Calculated properties

crystal & system & method & remark & result \\
\hline
gas-phase reaction RuCp2 → RuCp + Cp & - & r²SCAN-D4//PBE0-D3(BJ) & not checked against measurements & bond dissociation enthalpy at 298 K 577.0 kJ/mol \\
SiCl2SiCl3* on Si-terminated tetragonal MoSi2(112) with O* preadsorbed at 9.7 nm⁻² & lateral cell area: 1.24 nm² & rev-vdW-DF2 & this method missed its lab check on clean surfaces; the surface itself rearranges; the layer rearranges into a lower form than its reference; the layer has a lower arrangement that the search missed; the search may have missed a lower arrangement of the layer; may include a further rebuilding of the surface & formation energy (against HCl(g), SiH4(g) and H2(g)) -5.16 eV; change in adsorption energy from the clean surface (positive if weaker) 0.18 eV \\
SiH3OCH(CH2N(CH3)2)(CH3) adsorbed on Ni/Si-terminated NiSi(010) (axes b < a < c) & - & detailed balance with unit sticking on rev-vdW-DF2 & this method missed its lab check on binding energies & log10 of the desorption rate constant in s⁻¹ (200 °C) 2.6; log10 of the desorption rate constant in s⁻¹ (300 °C) 5.5; log10 of the desorption rate constant in s⁻¹ (400 °C) 7.6 \\
HfO2 (polar orthorhombic, No. 29) doped with Gd and Ta on 12.5% and 12.5% of the cation sites respectively & fully relaxed, one Hf24Gd4Ta4O64 special quasirandom structure (SQS), single-domain, x_1 along the long axis and x_3 along P, with P referenced to fluorite & DFT (PBEsol) & not checked against measurements & elastic constant C44 84 GPa; elastic constant C55 82 GPa; elastic constant C66 122 GPa \\